When the reaction ScCl3* + Si* → ScCl2* + SiCl* on Sc/Si-terminated ScSi(010) (axes c < a < b) is calculated with rev-vdW-DF2 (remark: close to its periodic image, so may depend on the cell's size), the Sc–Cl distance in the transition state, breaking bond is 4.10 Å, the Cl···Si distance in the TS geometry (bond making) is 2.54 Å, the abs(ν_imag) at the TS, rigid slab is 68 cm^-1, the net Bader charge of the adsorbate at the transition state is -1.26 e and the ZPE correction to the forward barrier is -0.02 eV.